Formula  Case  Functional  Remark  out-of-plane polar cation–anion displacement in cation layer 2 [angstrom]  out-of-plane polar cation–anion displacement in cation layer 3 [angstrom]  out-of-plane polar cation–anion displacement in cation layer 4 [angstrom]  out-of-plane polar cation–anion displacement in cation layer 5 [angstrom]  out-of-plane polar cation–anion displacement in cation layer 6 [angstrom]  out-of-plane polar cation–anion displacement in cation layer 7 [angstrom]
shorted metal-ferroelectric-metal structure of Pca2_1 Hf₀.₅Zr₀.₅O₂(001) with Mo(110) as top and bottom electrodes  8 cation planes thick, ordered alloy, bcc Mo strained to fit the film, abrupt single-domain model, polarization counted from cubic fluorite, polarized from bottom to top, with one O vacancy between cation planes 4 and 5 from the bottom, on a site that is fourfold in the bulk, one per 79 Å², neutral cell, planes counted from the interface that the polarization points away from  r²SCAN+rVV10  not checked against measurements  0.27  0.28  0.28  0.29  0.29  0.29